With DFT-r2SCAN, we obtain for EuCoGe3 (I4mm, #107) a maximum local moment m_max of 6.71 Bohr magnetons, a magnetization of 0.00 T, a magnitude of the spin polarisation of the Fermi-level density of states of 0.00 % and a magnetic energy difference ΔE = E_other − EFM (lowest-energy other order) of -15 meV per magnetic atom.
Calculations on MnBe3 (P4/mmm, #123) with the RPA on formation and cohesion (on r²SCAN's orbitals) yield a RPA cohesive energy of 3.15 eV per atom.
Calculations on RbSrBO3 (P2_13, #198) with DFT-HSE06 yield a calculated E_gap of 4.7 eV.
Calculations on ErCo3Ga2 (P6/mmm, #191) with DFT-r2SCAN yield a crystallographic density Dx of 9.20 g/cm3, a signed distance to the hull of all other phases (positive above) of 34 meV per atom and a total density of states (TDOS) at EF of 0.54 per eV per atom.